OH-terminated m-HfO2(001) (7.6 bridging OH nm⁻²), Cl atom (bonded to Si, and to Hf of the surface; accepting an H bond from O; one of 2 alike) of intact adsorbed SiCl4, adsorbate coverage of 0.95 per nm² by r2SCAN+rVV10 -> d(Cl–Si) 2.35 angstrom, Cl–Hf(surf) bond length 2.83 angstrom, H-to-acceptor distance in the hydrogen bond received from oxygen 2.46 angstrom, perpendicular height above the outermost heavy atom of the adsorbate-free substrate 1.3 angstrom